Simulation summary

| formula | space group | case | method | remark | surface energy σ [J/m²] |
|---|---|---|---|---|---|
| Sc2SiTe | R-3m | (10-10) surface, 3.4 Å film | DFT-r2SCAN | - | 1.29 |
| (110) barium silicofluoride surface | Fm-3m | 15.1-Å-thick slab | PET-MAD-S 1.6 (machine-learned potential) | - | 0.53 |
| (010) Na₄TlI₅ surface | Immm | 9.9-Å-thick slab | r2SCAN+SOC | doubtful: it includes the strain energy of another functional's geometry | 0.11 |
| (110) Mg₂NbIr surface | F-43m | 4.5-Å-thick slab | DFT-r2SCAN | - | 1.48 |
| (010) AgCuGeSe₃ surface | Cc | 6.0-Å-thick slab | DFT-r2SCAN | - | 0.34 |
| CsAuSe2S | C2/c | (001) surface, 7.0 Å film | PET-OMat-S (machine-learned potential) | - | 0.04 |
| Ir5Rh4 | Immm | (010) surface, 8.1 Å film | r2SCAN+SOC | doubtful: it includes the strain energy of another functional's geometry | 3.03 |
| (100) Sr₂CdSb₂ surface | Cmc2₁ | 7.1-Å-thick slab | HISS | doubtful: it includes the strain energy of another functional's geometry | 0.77 |
| (100) Li₂BaSiTe₄ surface | I-42m | 11.2-Å-thick slab | PET-MAD-S 1.6 (machine-learned potential) | - | 0.31 |
| SrCaTi2O6 | I-42m | (100) surface, 5.4 Å film | DFT-PBEsol | - | 0.92 |
| (110) WPtAu surface | P4/nmm | 9.8-Å-thick slab | PET-OMat-S (machine-learned potential) | - | 2.11 |
| Sc5MnCu4 | P4/mmm | (110) surface, 4.5 Å film | HISS | doubtful: it includes the strain energy of another functional's geometry | 1.29 |